Calculations on the second TS in the aqueous Ge-O bond-breaking reaction between HF and the Ge(OH)3-OGe(OH)3 cluster model of GeO2 (6 further explicit waters, etchant at 1 mol/L, associative path; at this point: H transfer) with ωB97M-V/SMD//B3LYP-D4 yield a Ge-O Wiberg bond order (bond to the leaving group) of 0.45, a charge of the central Ge in Knizia's intrinsic atomic orbital scheme of 1.78 e and an IAO charge on the leaving O of -0.84 e. With ωB97M-V/SMD//B3LYP-D4, we obtain for the fifth transition state in the aqueous cleavage of the Ge-O bond of GeF3-OSi(OH)3 (a cluster model of a silicate of Ge) by HCl (3 further explicit waters, etchant at 1 mol/L, its parts already together, associative path; at this point: Ge-O breaks) a Ge-O Wiberg bond order (bond to the leaving group) of 0.05, a charge of the central Ge in Knizia's intrinsic atomic orbital scheme of 1.70 e and an IAO charge on the leaving O of -0.89 e. Calculations on the third transition state in the aqueous cleavage of the Ge-O bond of Ge(OH)F2-OSiH3 (a cluster model of SiGe's oxide) by H3PO4 (3 further explicit waters, etchant at 1 mol/L, associative path; at this point: H transfer) with ωB97M-V/SMD//B3LYP-D4 yield a Ge-O Wiberg bond order (bond to the leaving group) of 0.46, a charge of the central Ge in Knizia's intrinsic atomic orbital scheme of 1.79 e and an IAO charge on the leaving O of -0.87 e. Calculations on the 2nd intermediate in Ge-O cleavage with HF2⁻(aq) as the etching species and the Ge(OGeH3)(OH)2-OGeH3 cluster standing in for GeO2 (3 further explicit waters, etchant at 1 mol/L, associative path; at this point: adduct) with ωB97M-V/SMD//B3LYP-D4 yield a Ge-O Wiberg bond order (bond to the leaving group) of 0.41, a charge of the central Ge in Knizia's intrinsic atomic orbital scheme of 1.75 e, an IAO charge on the leaving O of -0.80 e and a WBI(Ge–F, new bond) of 0.50. Calculations on the seventh transition state in the aqueous cleavage of the Ge-O bond of Ge(OH)3-OSiH3 (a cluster model of SiGe's oxide) by oxalic acid (3 further explicit waters, etchant at 1 mol/L, associative path; at this point: Ge-O breaks) with ωB97M-V/SMD//B3LYP-D4 yield a Ge-O Wiberg bond order (bond to the leaving group) of 0.14, a charge of the central Ge in Knizia's intrinsic atomic orbital scheme of 1.72 e and an IAO charge on the leaving O of -0.87 e. Calculations on the first intermediate of Ge–O bond scission in Ge(OH)3-OGe(OH)3 (GeO2 cluster model) by H3PO4 in water (6 further explicit waters, etchant at 1 mol/L, associative path; at this point: adduct) with ωB97M-V/SMD//B3LYP-D4 yield a Ge-O Wiberg bond order (bond to the leaving group) of 0.68, a charge of the central Ge in Knizia's intrinsic atomic orbital scheme of 1.73 e and an IAO charge on the leaving O of -0.91 e. Calculations on the Ge(SiH3)3-OH cluster (model of SiGe) at the intermediate of Ge-O bond scission by H3O⁺ acid hydrolysis in water (3 further explicit waters, etchant at 1 mol/L, associative path; at this point: adduct) with ωB97M-V/SMD//B3LYP-D4 (remark: a structure keeps a stray imaginary mode) yield a Ge-O Wiberg bond order (bond to the leaving group) of 0.17, a charge of the central Ge in Knizia's intrinsic atomic orbital scheme of 0.25 e and an IAO charge on the leaving O of -0.75 e. Calculations on the third transition state in the aqueous cleavage of the Ge-O bond of Ge(OH)-OGeOH (a cluster model of GeO) by HF with H3O⁺ (3 further explicit waters, etchant at 1 mol/L, its parts already together, associative path; at this point: H transfer) with ωB97M-V/SMD//B3LYP-D4 yield a Ge-O Wiberg bond order (bond to the leaving group) of 0.64, a charge of the central Ge in Knizia's intrinsic atomic orbital scheme of 0.96 e and an IAO charge on the leaving O of -0.81 e.